{"compound": "(Bi, Sc) co-substituted perovskite CaTiO3 (4 Bi on Ca sites and 4 Sc on Ti sites per 8 formula units)", "system": "one SQS supercell, lattice and ions fully relaxed", "method": "LDA", "remark": "not checked against measurements; the perovskite cell's tilts and polarity may come from its cation order", "ΔE_f w.r.t. 0.5 CaTiO3 + 0.5 BiScO3 (both perovskite) [meV per formula unit]": 113.8}